Calculated properties

When NaTa2Sb in P4/nmm is calculated with a learned potential, on slabs that it relaxed and DFT didn't, the Wulff-averaged surface energy from slabs optimized by a machine learning interatomic potential without DFT relaxation is 0.59 J/m2, the area fraction of the dominant facet family in the Wulff shape (MLIP-relaxed slabs, no DFT relaxation) is 64 %, the flatness of the Wulff polyhedron based on surface slabs relaxed only with a machine-learned force field is 3.5, the elongation of the equilibrium crystal shape from slabs relaxed with a machine-learned potential rather than DFT is 1 and the sphericity of the equilibrium crystal shape from slabs relaxed with a machine-learning potential rather than DFT is 0.69.
When BaSrHf2Pd4 in P4/mmm (face: (0 0 1)) is calculated with a learned potential, on slabs that it relaxed and DFT didn't, the Wulff-averaged surface energy from slabs optimized by a machine learning interatomic potential without DFT relaxation is 0.94 J/m2, the area fraction of the dominant facet family in the Wulff shape (MLIP-relaxed slabs, no DFT relaxation) is 41 %, the flatness of the Wulff polyhedron based on surface slabs relaxed only with a machine-learned force field is 1.29, the elongation of the equilibrium crystal shape from slabs relaxed with a machine-learned potential rather than DFT is 1, the sphericity of the equilibrium crystal shape from slabs relaxed with a machine-learning potential rather than DFT is 0.88 and the {001} contribution to the surface area of the equilibrium crystal shape (ECS), from slabs optimized with an ML potential rather than DFT is 34 %.
When CsV2Sb2 in C2/m is calculated with a learned potential, on slabs that it relaxed and DFT didn't, the Wulff-averaged surface energy from slabs optimized by a machine learning interatomic potential without DFT relaxation is 0.17 J/m2, the area fraction of the dominant facet family in the Wulff shape (MLIP-relaxed slabs, no DFT relaxation) is 81 %, the flatness of the Wulff polyhedron based on surface slabs relaxed only with a machine-learned force field is 8.55, the elongation of the equilibrium crystal shape from slabs relaxed with a machine-learned potential rather than DFT is 1.06 and the sphericity of the equilibrium crystal shape from slabs relaxed with a machine-learning potential rather than DFT is 0.47.
When HgZn3S4 in P-43m is calculated with a learned potential, on slabs that it relaxed and DFT didn't, the Wulff-averaged surface energy from slabs optimized by a machine learning interatomic potential without DFT relaxation is 0.59 J/m2, the area fraction of the dominant facet family in the Wulff shape (MLIP-relaxed slabs, no DFT relaxation) is 87 %, the flatness of the Wulff polyhedron based on surface slabs relaxed only with a machine-learned force field is 1, the elongation of the equilibrium crystal shape from slabs relaxed with a machine-learned potential rather than DFT is 1 and the sphericity of the equilibrium crystal shape from slabs relaxed with a machine-learning potential rather than DFT is 0.93.
We ran a learned potential, on slabs that it relaxed and DFT didn't on CaGe2As2 in R-3m and found that its Wulff-averaged surface energy from slabs optimized by a machine learning interatomic potential without DFT relaxation is 0.52 J/m2, its area fraction of the dominant facet family in the Wulff shape (MLIP-relaxed slabs, no DFT relaxation) is 43 %, its flatness of the Wulff polyhedron based on surface slabs relaxed only with a machine-learned force field is 1.23, its elongation of the equilibrium crystal shape from slabs relaxed with a machine-learned potential rather than DFT is 1 and its sphericity of the equilibrium crystal shape from slabs relaxed with a machine-learning potential rather than DFT is 0.88.
We ran a learned potential, on slabs that it relaxed and DFT didn't on Ti6CoSi2 in P-62m (face: (0 0 1)) and found that its Wulff-averaged surface energy from slabs optimized by a machine learning interatomic potential without DFT relaxation is 2.40 J/m2, its area fraction of the dominant facet family in the Wulff shape (MLIP-relaxed slabs, no DFT relaxation) is 33 %, its flatness of the Wulff polyhedron based on surface slabs relaxed only with a machine-learned force field is 1.06, its elongation of the equilibrium crystal shape from slabs relaxed with a machine-learned potential rather than DFT is 1, its sphericity of the equilibrium crystal shape from slabs relaxed with a machine-learning potential rather than DFT is 0.97 and its {001} contribution to the surface area of the equilibrium crystal shape (ECS), from slabs optimized with an ML potential rather than DFT is 5 %.
When ScZrMo4 in F-43m is calculated with a learned potential, on slabs that it relaxed and DFT didn't, the Wulff-averaged surface energy from slabs optimized by a machine learning interatomic potential without DFT relaxation is 2.89 J/m2, the area fraction of the dominant facet family in the Wulff shape (MLIP-relaxed slabs, no DFT relaxation) is 48 %, the flatness of the Wulff polyhedron based on surface slabs relaxed only with a machine-learned force field is 1, the elongation of the equilibrium crystal shape from slabs relaxed with a machine-learned potential rather than DFT is 1 and the sphericity of the equilibrium crystal shape from slabs relaxed with a machine-learning potential rather than DFT is 0.99.
We ran a learned potential, on slabs that it relaxed and DFT didn't on KBiO2 in C2/c and found that its Wulff-averaged surface energy from slabs optimized by a machine learning interatomic potential without DFT relaxation is 0.40 J/m2, its area fraction of the dominant facet family in the Wulff shape (MLIP-relaxed slabs, no DFT relaxation) is 29 %, its flatness of the Wulff polyhedron based on surface slabs relaxed only with a machine-learned force field is 1.33, its elongation of the equilibrium crystal shape from slabs relaxed with a machine-learned potential rather than DFT is 1.27 and its sphericity of the equilibrium crystal shape from slabs relaxed with a machine-learning potential rather than DFT is 0.89.
We ran a learned potential, on slabs that it relaxed and DFT didn't on Heusler Pd2HfSn in Fm-3m and found that its Wulff-averaged surface energy from slabs optimized by a machine learning interatomic potential without DFT relaxation is 1.79 J/m2, its area fraction of the dominant facet family in the Wulff shape (MLIP-relaxed slabs, no DFT relaxation) is 38 %, its flatness of the Wulff polyhedron based on surface slabs relaxed only with a machine-learned force field is 1, its elongation of the equilibrium crystal shape from slabs relaxed with a machine-learned potential rather than DFT is 1 and its sphericity of the equilibrium crystal shape from slabs relaxed with a machine-learning potential rather than DFT is 0.97.
We ran a learned potential, on slabs that it relaxed and DFT didn't on Ba2YNbO6 in Fm-3m and found that its Wulff-averaged surface energy from slabs optimized by a machine learning interatomic potential without DFT relaxation is 1.34 J/m2, its area fraction of the dominant facet family in the Wulff shape (MLIP-relaxed slabs, no DFT relaxation) is 60 %, its flatness of the Wulff polyhedron based on surface slabs relaxed only with a machine-learned force field is 1, its elongation of the equilibrium crystal shape from slabs relaxed with a machine-learned potential rather than DFT is 1 and its sphericity of the equilibrium crystal shape from slabs relaxed with a machine-learning potential rather than DFT is 0.93.
When LiNb8B3O8 in P-3m1 (face: (0 0 1)) is calculated with a learned potential, on slabs that it relaxed and DFT didn't, the Wulff-averaged surface energy from slabs optimized by a machine learning interatomic potential without DFT relaxation is 0.72 J/m2, the area fraction of the dominant facet family in the Wulff shape (MLIP-relaxed slabs, no DFT relaxation) is 61 %, the flatness of the Wulff polyhedron based on surface slabs relaxed only with a machine-learned force field is 3.62, the elongation of the equilibrium crystal shape from slabs relaxed with a machine-learned potential rather than DFT is 1, the sphericity of the equilibrium crystal shape from slabs relaxed with a machine-learning potential rather than DFT is 0.68 and the {001} contribution to the surface area of the equilibrium crystal shape (ECS), from slabs optimized with an ML potential rather than DFT is 61 %.
We ran a learned potential, on slabs that it relaxed and DFT didn't on La3In2Ga3O12 in Ia-3d and found that its Wulff-averaged surface energy from slabs optimized by a machine learning interatomic potential without DFT relaxation is 1.65 J/m2, its area fraction of the dominant facet family in the Wulff shape (MLIP-relaxed slabs, no DFT relaxation) is 51 %, its flatness of the Wulff polyhedron based on surface slabs relaxed only with a machine-learned force field is 1, its elongation of the equilibrium crystal shape from slabs relaxed with a machine-learned potential rather than DFT is 1 and its sphericity of the equilibrium crystal shape from slabs relaxed with a machine-learning potential rather than DFT is 0.97.